Calculated properties

InSbSe3 in R3m | mBJ | CBM effective mass 0.21 m_e
C3O8Sn in C2 | DFT-PBEsol | CBM effective mass 0.70 m_e
SrCaC2O6 in Pmc21, +1.5% biaxial strain in the (001) plane | DFT-r2SCAN | CBM effective mass 1.06 m_e
monoclinic GaInO3, +4.5% biaxial strain in the (010) plane, other dimensions held | DFT-PBEsol | CBM effective mass 0.18 m_e
Mn2O6SnZr in R3 | DFT-PBEsol | CBM effective mass 0.39 m_e
Cu2InO4Sc in C2/m, on the lattice of Cu2InAlO4 | DFT-PBE | CBM effective mass 0.51 m_e
HfO4Sn in I4_1/a, at 4 GPa | DFT-PBEsol | CBM effective mass 0.38 m_e
AlGa3O8Zn2 in R-3m | DFT-PBE | CBM effective mass 0.27 m_e
Ba2O6TiZr in Pmm2, -0.75% uniaxial strain along [001] | WC | CBM effective mass 0.89 m_e
Mg2TiGeO6 in R3, at 20 GPa | DFT-PBEsol | CBM effective mass 1.60 m_e
MoSeTe in P63mc | GLLB-SC | CBM effective mass 0.49 m_e
SiC3 in Imm2, +2% uniaxial strain along [100] | GFN1-xTB (tight binding) | CBM effective mass 0.73 m_e
BeP2Sc2Se in P-6m2 | DFT-PBEsol | CBM effective mass 0.59 m_e
Li6TeO6 in R-3 | DFT-PBE | CBM effective mass 0.75 m_e
berlinite (aluminum phosphate), at 15 GPa | DFT-PBE | CBM effective mass 0.46 m_e
diphosphorus triselenide (P2Se3), 2D form, +1% uniaxial strain in its plane, at right angles to a shortest lattice vector | DFT-PBEsol | CBM effective mass 0.88 m_e